| crystal | symmetry | theory | remark | result |
|---|---|---|---|---|
| InCu<sub>4</sub>Y | F-43m, no. 216 | r2SCAN meta-GGA | - | stiffness coefficient c<sub>11</sub> 178 GPa; stiffness coefficient c<sub>12</sub> 84.7 GPa; stiffness coefficient c<sub>44</sub> 66.0 GPa |
| Ta<sub>2</sub>Mn<sub>4</sub>O<sub>9</sub> | P-3c1, no. 165 | r²SCAN+U | - | m<sub>h</sub> (∥ ab) 5.2 mₑ; hole mass parallel to the c-axis 34 mₑ |
| Zn<sub>2</sub>VO<sub>7</sub>P | Cm, no. 8 | r2SCAN meta-GGA | - | 2p orbital population per O atom (occupied states) 5.0; oxygen 2p band centre (filled states only, valence band top at zero) -2.99 eV |
| Ir<sub>2</sub>Ti<sub>6</sub>N | C2/m, no. 12 | r2SCAN meta-GGA | - | 3d orbital population per Ti atom (occupied states) 2.8; Ti 3d-band center vs. E<sub>F</sub> (occupied states) -1.98 eV; 5d orbital population per Ir atom (occupied states) 7.9; Ir 5d-band center vs. E<sub>F</sub> (occupied states) -3.22 eV; 2p orbital population per N atom (occupied states) 4.1; N 2p-band center vs. E<sub>F</sub> (occupied states) -5.67 eV |
| Cu<sub>3</sub>P<sub>8</sub>S<sub>6</sub>Cl<sub>3</sub> | Pnma, no. 62 | r2SCAN meta-GGA | - | CBM effective mass 4.60 mₑ |
| AuPd<sub>9</sub>Mg<sub>2</sub> | P4/mmm, no. 123 | r2SCAN meta-GGA | - | density of states at the Fermi level with spin-orbit coupling 0.89 per eV per atom |
| CaErAgTe3 | P21/m | r²SCAN+rVV10 | - | m<sub>e</sub>* (5° from [100]) 0.22 mₑ; b-axis electron effective mass 0.30 mₑ; electron mass 5° off the ab-plane normal 1.6 mₑ |
| Sc<sub>4</sub>Y<sub>2</sub>Si<sub>3</sub>O<sub>2</sub> | I4/mmm, no. 139 | r2SCAN meta-GGA | - | formation energy -1.73 eV per atom |
| Pt<sub>3</sub>Ru<sub>3</sub>Ta<sub>2</sub> | Pmmm, no. 47 | r2SCAN meta-GGA | - | average interband contribution to Im(ε) in the 800–2500 nm range 31 |
| InCu<sub>2</sub>Ca | Pmma, no. 51 | r2SCAN meta-GGA | - | width of the photon-energy range with hyperbolic dispersion 0.00 eV; average interband contribution to Im(ε) in the 800–2500 nm range 36 |
| BeZrTe | Cmmm | r²SCAN+rVV10 | - | formation energy -0.73 eV per atom |
| BiIn<sub>3</sub>Mg<sub>12</sub> | P4/mmm, no. 123 | r2SCAN meta-GGA | metallic, and in good metals electrons carry most of the heat | bulk modulus divided by modulus of rigidity 2.08; compressional wave velocity 4.34 km/s; transverse sound velocity 2.35 km/s; average speed of sound 2.62 km/s; Θ<sub>D</sub> 276 K; minimum phonon thermal conductivity 0.63 W m-1 K-1 |
| NpPaSr<sub>2</sub>O<sub>8</sub> | P2/m, no. 10 | r²SCAN shifted to the HSE06 gap | - | calculated onset–gap separation (E<sub>onset</sub> − E<sub>gap</sub>) 0.04 eV; energy at which direct absorption first reaches 10 per micrometre 3.13 eV; optical absorption coefficient for vertical transitions at a wavelength of 589 nm 0.00 per μm; ideal PCE at 0.5 μm absorber thickness (direct transitions only) 10.2 % |
| PdMnGe | P-62m, no. 189 | r2SCAN meta-GGA | - | ε<sub>2</sub>^inter(3 eV) 13; ε<sub>2</sub>^inter(5 eV) 8.1 |
| RbH<sub>2</sub>ICl<sub>8</sub> | P-1, no. 2 | r²SCAN+rVV10 | - | chlorine 3p band centre (filled states only, valence band top at zero) -1.62 eV |
| FrAtCl<sub>2</sub> | R-3m, no. 166 | r²SCAN+rVV10 | - | average net Bader charge per Fr atom 0.87 e; average net Bader charge per At atom 0.39 e; average net Bader charge per Cl atom -0.63 e |
| CoSc<sub>2</sub> | C2/m, no. 12 | r2SCAN meta-GGA | - | mean Bader basin volume V<sub>Bader</sub> of Sc 15.2 Å^3; mean Bader basin volume V<sub>Bader</sub> of Co 27.4 Å^3 |
| La2MnAuC | P4/mmm | r2SCAN meta-GGA | - | ρλ figure of merit along the worst transport axis 26.0 ×10⁻¹⁶ Ω m² |
| Ga<sub>2</sub>CuNiY | I-4m2, no. 119 | r2SCAN meta-GGA | - | bulk modulus B<sub>0</sub> 109 GPa |
| GaAu<sub>2</sub> | P2<sub>1</sub>/m, no. 11 | r2SCAN meta-GGA | - | average interband contribution to Im(ε) in the 800–2500 nm range 36 |
| Na<sub>2</sub>CsTe<sub>2</sub> | P2<sub>1</sub>/m, no. 11 | r²SCAN+rVV10 | - | EFG tensor eigenvalue V<sub>zz</sub> for Cs 4.96 ×10²¹ V/m²; asymmetry parameter η of the Cs EFG tensor 0.21; Cs quadrupolar coupling magnitude 0.411 MHz; Cs NQR frequency ν<sub>NQR</sub> (highest line) 0.088 MHz |
| WTiNiO<sub>6</sub> | P-31c, no. 163 | r²SCAN+U | - | EFG tensor eigenvalue V<sub>zz</sub> for Ni -0.188 ×10²¹ V/m²; asymmetry parameter η of the Ni EFG tensor 0.00; Ni quadrupolar coupling magnitude 0.738 MHz; Ni NQR frequency ν<sub>NQR</sub> (highest line) 0.369 MHz; EFG tensor eigenvalue V<sub>zz</sub> for Ti 1.44 ×10²¹ V/m²; asymmetry parameter η of the Ti EFG tensor 0.00 |
| Bi<sub>4</sub>Cd<sub>2</sub>YbSr | I4mm, no. 107 | r²SCAN+rVV10 | - | average interband contribution to Im(ε) in the 800–2500 nm range 19 |
| RhScY | Pnma, no. 62 | r2SCAN meta-GGA | - | average net Bader charge per Y atom 1.51 e; average net Bader charge per Sc atom 1.33 e; average net Bader charge per Rh atom -2.84 e |